{"formula": "triclinic AlPSeS3", "sg": "#1", "case": "at T = 300 K", "xc": "DFT (r2SCAN)", "median free path ℓ of the phonons that carry heat [nm]": 47, "median group velocity of heat-carrying phonons [km s⁻¹]": 2.4, "τ_median of heat-conducting phonons [ps]": 18}
{"formula": "rhombohedral Ba2La2CoTe2O12", "sg": "#148", "case": "at T = 300 K", "xc": "r2SCAN+U", "median free path ℓ of the phonons that carry heat [nm]": 31, "median group velocity of heat-carrying phonons [km s⁻¹]": 2.6, "τ_median of heat-conducting phonons [ps]": 9.7}